Np2PaRb2Se6 (space group C2/m, monoclinic) was studied in r2SCAN+rVV10, where its total magnetic moment per atom equals 0.82 μB/atom.

Within r2SCAN+rVV10, Br4EuRb2 (space group Pbam, orthorhombic) is found to have a total magnetic moment per atom of 1.00 μB/atom.

PuSe2 (space group P4/nmm) was studied in r2SCAN, where its total magnetic moment per atom equals 1.66 μB/atom.

F2OV (space group P3_1, trigonal) was studied in r2SCAN+U, where its total magnetic moment per atom equals 0.00 μB/atom.

Within r2SCAN+U, Cr9Fe3O19Sr (space group P6_3/mmc, hexagonal) is found to have a total magnetic moment per atom of 0.38 μB/atom.

Fe4ZnZr (space group F-43m, cubic) was studied in r2SCAN, where its total magnetic moment per atom equals 1.39 μB/atom.

FeGeTa (space group P4/nmm, tetragonal) was studied in r2SCAN, where its total magnetic moment per atom equals 0.00 μB/atom.

Within r2SCAN, AlFeHf (space group Amm2, orthorhombic) is found to have a total magnetic moment per atom of 0.00 μB/atom.